rev-vdW-DF2 run on PbSSeSn (Amm2, No. 38), +0.8% uniaxial strain along [100] finished: distance from selenium to the furthest atom in its first coordination sphere = 3.019 angstrom, ⟨ε⊥⟩ = -0.283 %
GGA-PBE run on ZrSnSe4 (Imma), +2% biaxial strain in the (100) plane finished: distance from selenium to the furthest atom in its first coordination sphere = 2.846 angstrom, relative change in the (100) interplanar spacing = -1.180 %
GGA-PBEsol run on CuInSSe (Pmm2, No. 25), -1.5% uniaxial strain along [100] finished: distance from selenium to the furthest atom in its first coordination sphere = 2.588 angstrom, ⟨ε⊥⟩ = 0.516 %
PBE+D3(BJ) run on Cu2S2Se2W (Fmm2, No. 42), +1.6% uniaxial strain along [010] finished: distance from selenium to the furthest atom in its first coordination sphere = 2.444 angstrom, ⟨ε⊥⟩ = -0.471 %
GGA-PBEsol run on ordered CdS0.8Se0.2 (Imm2, No. 44), -2.4% uniaxial strain along [001] finished: distance from selenium to the furthest atom in its first coordination sphere = 2.625 angstrom, ⟨ε⊥⟩ = 1.019 %
r2SCAN+D3(BJ) run on Mo4S3Se4Te (Cm, No. 8), -1.6% uniaxial strain along [010] finished: distance from selenium to the furthest atom in its first coordination sphere = 2.536 angstrom, ⟨ε⊥⟩ = 0.322 %
PBE+D3(BJ) run on BiSbSeTe2 (Cm, No. 8), -3% biaxial strain in the (001) plane finished: distance from selenium to the furthest atom in its first coordination sphere = 3.087 angstrom, relative change in the (001) interplanar spacing = 2.805 %
GGA-PBEsol run on Pd3Nb2Se8 (Pbam), -1.2% uniaxial strain along [100] finished: distance from selenium to the furthest atom in its first coordination sphere = 2.608 angstrom
r²SCAN run on BRbSe3 (P21/c, No. 14), +0.8% biaxial strain in the (100) plane finished: distance from selenium to the furthest atom in its first coordination sphere = 2.087 angstrom, relative change in the (100) interplanar spacing = -0.515 %
PBE+D3(BJ) run on ordered WS0.75Se1.25 (Cm, No. 8), +0.75% biaxial strain in the (100) plane finished: distance from selenium to the furthest atom in its first coordination sphere = 2.541 angstrom, relative change in the (100) interplanar spacing = -0.270 %
r2SCAN+D3(BJ) run on Al2Ga6S2Se3Te3 (Pm, No. 6), at 3 GPa finished: distance from selenium to the furthest atom in its first coordination sphere = 2.500 angstrom, volume change = -7.852 %
rev-vdW-DF2 run on PdPtSe4 (P21/c, No. 14), at 1 GPa finished: distance from selenium to the furthest atom in its first coordination sphere = 2.502 angstrom, volume change = -6.214 %
GGA-PBEsol run on Cd3SeTe2 (Imm2), +2.25% biaxial strain in the (001) plane finished: distance from selenium to the furthest atom in its first coordination sphere = 2.688 angstrom, relative change in the (001) interplanar spacing = -3.236 %
rev-vdW-DF2 run on ordered MoS0.25Se1.75 (Pm, No. 6), +0.75% biaxial strain in the (001) plane finished: distance from selenium to the furthest atom in its first coordination sphere = 2.554 angstrom, relative change in the (001) interplanar spacing = -0.387 %
r²SCAN run on ordered Cd0.75Zn0.25Se (P21, No. 4), +1% uniaxial strain along [001] finished: distance from selenium to the furthest atom in its first coordination sphere = 2.683 angstrom, ⟨ε⊥⟩ = -0.356 %
GGA-PBEsol run on Ge3SSe3Sn (Pmm2, No. 25) finished: distance from selenium to the furthest atom in its first coordination sphere = 3.086 angstrom